Computed values

AlGa2Ir2NiZr3 (space group #38) by r2SCAN → elastic constant C44 77.8 GPa, elastic constant C55 101 GPa, elastic constant C66 99.6 GPa
ZrTe5 (space group #63) by r²SCAN+rVV10 → elastic constant C11 85.0 GPa, elastic constant C12 4.9 GPa, elastic constant C13 22.7 GPa, elastic constant C22 30.6 GPa, elastic constant C23 5.1 GPa, elastic constant C33 72.4 GPa
CsAlH4 (space group Pnma) by r2SCAN → elastic constant C44 2.8 GPa, elastic constant C55 5.3 GPa, elastic constant C66 7.8 GPa
ZrTi2As (space group Cmcm) by r2SCAN → elastic constant C11 205 GPa, elastic constant C12 80.3 GPa, elastic constant C13 110 GPa, elastic constant C22 276 GPa, elastic constant C23 73.9 GPa, elastic constant C33 224 GPa
NdOs2 (space group P63/mmc) by r2SCAN → elastic constant C11 266 GPa, elastic constant C12 208 GPa, elastic constant C13 157 GPa, elastic constant C33 277 GPa, elastic constant C44 41.0 GPa
RuNiMo (space group #11) by r2SCAN → elastic constant C11 448 GPa, elastic constant C12 172 GPa, elastic constant C13 222 GPa, elastic constant C22 484 GPa, elastic constant C23 196 GPa, elastic constant C33 401 GPa
InSbO4 (space group #14) by r2SCAN → elastic constant C46 -47.7 GPa
BiSc4P2 (space group #63) by r2SCAN → elastic constant C44 38.5 GPa, elastic constant C55 52.3 GPa, elastic constant C66 68.1 GPa
vistepite (SnMn4H2Si4B2O18) by r²SCAN+U → elastic constant C45 -1.4 GPa, elastic constant C46 2.1 GPa, elastic constant C56 0.9 GPa
NaCdSbS3 (space group C2/c) by r2SCAN → elastic constant C11 45.7 GPa, elastic constant C12 9.9 GPa, elastic constant C13 18.7 GPa, elastic constant C22 32.7 GPa, elastic constant C23 13.1 GPa, elastic constant C33 55.7 GPa
AlNbNi2 (space group #194) by r2SCAN → elastic constant C11 329 GPa, elastic constant C12 131 GPa, elastic constant C13 118 GPa, elastic constant C33 371 GPa, elastic constant C44 76.7 GPa
CrInMnO4 (space group #74) by r²SCAN+U → elastic constant C44 77.1 GPa, elastic constant C55 69.0 GPa, elastic constant C66 43.3 GPa
NbMnLaBaO6 (space group #1) by r²SCAN+U → elastic constant C24 14.7 GPa, elastic constant C25 6.9 GPa, elastic constant C26 12.9 GPa, elastic constant C34 5.9 GPa, elastic constant C35 7.3 GPa, elastic constant C36 3.4 GPa
InYb (space group #221) by r2SCAN → elastic constant C11 58.8 GPa, elastic constant C12 41.3 GPa, elastic constant C44 46.6 GPa
Al6YLa5 (space group #71) by r2SCAN → elastic constant C11 107 GPa, elastic constant C12 44.8 GPa, elastic constant C13 4.6 GPa, elastic constant C22 74.7 GPa, elastic constant C23 42.3 GPa, elastic constant C33 114 GPa
Cu2Gd (space group #74) by r2SCAN → elastic constant C11 135 GPa, elastic constant C12 61.0 GPa, elastic constant C13 91.9 GPa, elastic constant C22 102 GPa, elastic constant C23 57.6 GPa, elastic constant C33 118 GPa
Er2Rh3Si (space group R-3m) by r2SCAN → elastic constant C11 275 GPa, elastic constant C12 83.9 GPa, elastic constant C13 108 GPa, elastic constant C33 296 GPa, elastic constant C44 34.7 GPa, elastic constant C14 3.9 GPa
SnAl2V6 (space group #12) by r2SCAN → elastic constant C46 -4.2 GPa
SrPdCuP2 (space group I-4m2) by r2SCAN → elastic constant C11 168 GPa, elastic constant C12 61.7 GPa, elastic constant C13 72.1 GPa, elastic constant C33 176 GPa, elastic constant C44 69.2 GPa, elastic constant C66 39.1 GPa
SnLa6P2Te3 (space group #12) by r²SCAN+rVV10 → elastic constant C46 -9.9 GPa
Ag2SiF6 (space group C2/m) by r2SCAN → elastic constant C44 5.3 GPa, elastic constant C55 4.2 GPa, elastic constant C66 3.5 GPa, elastic constant C15 -2.6 GPa, elastic constant C25 -5.4 GPa, elastic constant C35 -1.1 GPa
Zn3Ir2Ti4 (space group #12) by r2SCAN (remark: elastically unstable) → elastic constant C11 247 GPa, elastic constant C12 125 GPa, elastic constant C13 108 GPa, elastic constant C22 238 GPa, elastic constant C23 101 GPa, elastic constant C33 147 GPa
CuY2B2 (space group #65) by r2SCAN → elastic constant C44 53.2 GPa, elastic constant C55 44.0 GPa, elastic constant C66 55.2 GPa
GaPO4 (space group C2221) by r2SCAN → elastic constant C11 38.8 GPa, elastic constant C12 15.0 GPa, elastic constant C13 5.8 GPa, elastic constant C22 40.4 GPa, elastic constant C23 6.2 GPa, elastic constant C33 39.2 GPa